Calculated properties

compound & case & method & remark & net growth per cycle of molybdenum at a deposition temperature of 100 °C [atoms/nm²] & net growth per cycle of silicon at a deposition temperature of 100 °C [atoms/nm²] \\
\hline
thermal ALD of MoSi2 on Mo/Si-terminated tetragonal MoSi2(110) from Mo(CO)6, then SiH3N(CH3)2 & doses: 10 Pa for 2 s then 100 Pa for 10 s, with 5 s purges & a mean-field microkinetic model on r²SCAN+rVV10//rev-vdW-DF2 (worse than guessing on published processes) & this model missed its lab check; growth from the precursor alone may be false; the model has no sink for the precursor's carbon, so any that stays limits growth; saturation is unsure, as dense layers rebuild the surface; no growth of MoSi2, with solid SiC favoured; that may be false, as this functional puts deposition too far uphill & 0.00 & 0.00 \\